DFT results

reaction PhEt* → cyclo[C(CHCH3)CHCHCHCHCH]* + H* on Ru(0001), PhEt: ethylbenzene / RPBE//rev-vdW-DF2 / activation barrier relative to the adsorbed reactant: 0.40 eV / E_a,app (from the gas-phase reactant): -0.12 eV
SiMe3F adsorbed on bare RuAl(110), coverage 1.00 per nm², intact / rev-vdW-DF2 (remark: the same calculation in r2SCAN+rVV10 missed its lab check; at best metastable, as a reacted form is lower in r2SCAN+rVV10) / adsorption energy, defined as E(adsorbate/surface) − E(surface) − E(free adsorbate): -0.50 eV
diamond cubic Si (space group Fd-3m), interstitial C, charge -1, spin 1/2, about Cs symmetry, nucleus: C with 3 Si at 1.76 to 1.81 Å, part of the defect, 1.76 Å from the atom with the most spin / r2SCAN on HSE06 geometries / integrated spin magnetization in the atom's Voronoi volume: 0.017 electrons
gaseous RhH(PF3)3, name: hydridotris(trifluorophosphine)rhodium / binary-encounter-Bethe (BEB) theory on Hartree-Fock orbitals with an ωB97M-V threshold (remark: not checked against measurements; Hartree-Fock's electronic state may differ from DFT's) / σ_ion (total, electron impact, 10 eV): 0.131 Å² / σ_ion (total, electron impact, 12 eV): 0.392 Å² / σ_ion (total, electron impact, 15 eV): 1.46 Å² / σ_ion (total, electron impact, 20 eV): 3.53 Å² / σ_ion (total, electron impact, 30 eV): 9.25 Å² / σ_ion (total, electron impact, 50 eV): 15.8 Å²
Cu(111) (clean surface), full inhibitor layer of acetone (bound by acetone → C3H5O* + ½ H2), 1.48 nm² cell, 4.7 molecules per nm² / r2SCAN+rVV10 (remark: the full layer is unfavourable at 200 °C and 100 Pa) / mean surface-adsorbate C-Cu bond length: 2.21 Å / mean surface-adsorbate O-Cu bond length: 2.08 Å / average Bader charge on each molecule's largest adsorbed fragment: -0.52 e / supercell dipole moment change from the uninhibited surface, positive when the positive end points to the vacuum: 1.45 e Å
Ca/W co-substituted Hf0.5Zr0.5O2 (monoclinic, P21/c) with cation fractions of 6.25% and 6.25%, respectively, stress-free, one quasi-random Hf14Zr14Ca2W2O64 cell / LDA (remark: not checked against measurements) / energy referenced to the polar Pca21 structure: -33.5 meV per formula unit
free-standing (100) film of 2 cation layers cut from body-centred tetragonal (P42/mnm) ZnO, indexed on a 5.5 × 5.5 × 3.3 Å cell, bare / one-shot HSE06 on r2SCAN+rVV10 orbitals and geometries (remark: this method missed its lab check; the k-mesh can miss a band edge) / IP (bulk VBM, average of both sides): 6.86 eV
hexagonal AlN (space group #186), Ga on Al's site at the threading mixed (a+c) dislocation, Burgers vector 1/3⟨11-23⟩, line along [0001], glide plane (1-100), lowest core structure found, one defect per 10.0 Å of line / HSE06 on r2SCAN geometries (remark: the same calculation in r2SCAN missed its lab check in Si; may not be converged with the cell's size) / defect–dislocation interaction energy at defect charge q = 0, with attraction counted as positive: 0.29 eV
bilayer of a-SiO2 on top of a-InGaZnO4, Si atom (bonded to 4 O at 1.60 to 1.62 Å; 3.8 Å into the amorphous SiO2 from the interface) in a stack / PBEsol ΔSCF on HSE06 geometries (remark: atoms' shifts narrowly missed their lab check; one small model of the interface; the frozen core made Si's shifts 12% too large in test molecules) / Si 2p BE shift (reference: mean peak position inside the amorphous SiO2 film): -0.03 eV / Si 2p XPS shift (initial-state part, referenced to the average peak position inside the amorphous SiO2 film): 0.02 eV / Si 2p final-state shift vs. the mean BE inside the a-SiO2 layer: -0.05 eV
Ti(NH)Br* → TiBr* + NH* on N/Ti-terminated TiN(100) / harmonic transition-state theory on RPBE//rev-vdW-DF2 (remark: the saddle has no imaginary mode on a rigid slab) / 200 °C forward rate constant, log10(k/s⁻¹): -13.6 / 300 °C forward rate constant, log10(k/s⁻¹): -9.0 / 400 °C forward rate constant, log10(k/s⁻¹): -5.8 / log10 k_b (s⁻¹ per site, unit coverages) at 300 °C: 10.0
polar orthorhombic (Pca21) ZrO2 with Lu on 12.5% of the cation sites and Ta on 12.5% of the cation sites, stress-free, one quasi-random Zr24Lu4Ta4O64 cell, uniform polarization reversal with oxygen crossing the cation planes, through Pbcm / r2SCAN (remark: not checked against measurements) / barrier height for polarization switching: 142.1 meV per formula unit / ΔE between final and initial polarization states, E_final − E_initial, with dopants kept on their original sites: -0.4 meV per formula unit / P_sp (half the switching charge along c): 68.3 μC/cm²
second transition state in the aqueous cleavage of the Ge-O bond of Ge(OH)3-OSiH3 (a cluster model of SiGe's oxide) by water (helped by NH3), 3 further explicit waters, etchant at 1 mol/L, associative path; at this point: Ge-O breaks / ωB97M-V/SMD//B3LYP-D4 / Wiberg bond index (WBI) for the Ge-O bond to the departing group: 0.16 / IAO charge on the central Ge atom: 1.74 e / leaving O atom charge (IAO): -1.04 e
interstitial H in amorphous In-Ga-Zn-O with an In:Ga:Zn atomic ratio of 3:2:1, charge -1, as a hydroxyl whose O is bonded to Ga at 1.99 Å, Ga at 2.04 Å, with the next O 1.8 Å from H / r2SCAN (remark: a learned potential made the glass; this method's wavenumbers just missed their lab check) / harmonic O-H stretching frequency: 3320 cm⁻¹ / O–H distance: 0.984 Å / Bader charge on H: 0.58 e
yttrium aluminum garnet (Al5Y3O12), As dopant on an Y site (As_Y) / r2SCAN with HSE06 band edges (remark: a charge may not be stable; such peaks were too low in GaN) / peak emission energy E_em for electron capture at charge +1 (if radiative): 3.38 eV
α-quartz SiO2, Sn dopant on a Si site (Sn_Si), charge -1, spin 1/2, about C1 symmetry, nucleus: O with 1 Si at 1.59 Å and 1 Sn at 2.03 Å, 2.03 Å from the atom with the most spin / HSE06 (remark: a lower, rearranged state exists) / ¹⁷O A-tensor eigenvalue of smallest magnitude: -94.5 MHz / ¹⁷O HFC principal value A_ii (second largest in magnitude): -94.9 MHz / ¹⁷O principal hyperfine coupling constant (largest in magnitude): -181 MHz / core-polarisation term of the isotropic ¹⁷O HFCC: 22.5 MHz
N-doped amorphous In-Zn-O (one N_O, In:Zn = 1:5), charge 0, with N bonded to Zn at 1.94 Å, Zn at 1.97 Å, Zn at 2.03 Å, In at 2.28 Å / r2SCAN (remark: a learned potential made the glass) / net atomic charge of that N from Bader analysis: -1.20 e
Si(OEt)4 adsorbed on β-Si3N4(0001) with 6.0 NH2 and 6.0 NH per nm², coverage 0.67 per nm², intact / ωB97M-V//r2SCAN+rVV10 (remark: not checked against measurements) / adsorption energy, defined as E(adsorbate/surface) − E(surface) − E(free adsorbate): -0.90 eV
bare monoclinic HfO2(001), etch step *HfF2 + HF(g) → *HfF2-F + H (on 1 O) (HF splitting its H-F bond; once the site has reacted with 2 HF), 1.06 nm² cell / ωB97M-V//r2SCAN+rVV10 (remark: not checked against measurements; other bonds change too; the surface is metastable, as it has a lower form) / energy change for the same dissociation on going from isolated reactants to the most stable product identified (whose bonding need not match the equation): -1.72 eV
cluster of 2 Au atoms on a single layer of 1T-HfS2, unreacted with the surface / r2SCAN+rVV10 (remark: this method missed its lab check) / energy of the heaped or upright form less the flat-lying form: -0.18 eV
interstitial C at the metastable form of the coincidence interface of NiAl(110) with N-terminated wurtzite AlN(000-1), one solute atom per 0.93 nm², matched at 8:11 surface cells, rotated by 12.4°, AlN strained by 3.7% and -2.7% / PBEsol (remark: the same calculation in r2SCAN missed its lab check; an idealized interface, with no sites tried inside the AlN; the clean interface may be only metastable; the conductor would break within itself first; the fracture surfaces are metastable) / change in Griffith work of interfacial separation per solute atom (Rice-Wang, negative if embrittling), solute on the NiAl fracture surface: -0.02 eV
polar dissociation of an isolated (SiCl3)2O molecule by electron impact to isomerized SiCl3OSiCl2⁺ and Cl⁻, parent molecule: hexachlorodisiloxane / PBE0-D3(BJ)//ωB97X-D3(BJ) (remark: not checked against measurements) / thermodynamic energy threshold E_thr at 0 K: 8.35 eV
gas-phase dissociation ZrCl3(NHMe) → ZrCl2(NHMe) + Cl / r2SCAN-D4//ωB97X-D3(BJ) (remark: not checked against measurements) / dissociation energy at 0 K: 5.01 eV
amorphous In2O3, O atom (bonded to 3 In at 2.04 to 2.14 Å), defect-free, quenched sample 2 / r2SCAN with semicore states (remark: such values missed their lab check; a learned potential made the glass) / ¹⁷O quadrupolar coupling constant C_Q: 5.58 MHz
w-AlN:B with B at 8.33% of cation sites, (0001) film at +2% biaxial strain, one quasi-random Al44B4N48 cell, lowest unconstrained path found for polarization reversal in 48 formula units / HSE06 on r2SCAN+rVV10 geometries / theoretical band-gap energy (at the transition state): 4.9 eV